DFT results

crystal, space group, method, result
Ba2SrGe2, C2/c, r2SCAN meta-GGA, plasma frequency 0.36 eV; rms Fermi velocity 1.73 ×10⁵ m/s; resistivity times mean free path 680 ×10⁻¹⁶ Ω m²; lowest plasma frequency 0.29 eV; highest plasma frequency 0.45 eV; resistivity times mean free path along best axis 481 ×10⁻¹⁶ Ω m²
MnFeIrGa, F-43m, r2SCAN meta-GGA, plasma frequency 3.62 eV; rms Fermi velocity 3.74 ×10⁵ m/s; resistivity times mean free path 15.6 ×10⁻¹⁶ Ω m²
Mn2Fe4Ge2C, Fmmm, r2SCAN meta-GGA, plasma frequency 2.43 eV; rms Fermi velocity 2.60 ×10⁵ m/s; resistivity times mean free path 23.8 ×10⁻¹⁶ Ω m²; lowest plasma frequency 2.15 eV; highest plasma frequency 2.80 eV; resistivity times mean free path along best axis 20.0 ×10⁻¹⁶ Ω m²
Li2CaMg10, Fmmm, r2SCAN meta-GGA, plasma frequency 5.03 eV; rms Fermi velocity 6.53 ×10⁵ m/s; resistivity times mean free path 13.7 ×10⁻¹⁶ Ω m²; lowest plasma frequency 4.76 eV; highest plasma frequency 5.19 eV; resistivity times mean free path along best axis 12.8 ×10⁻¹⁶ Ω m²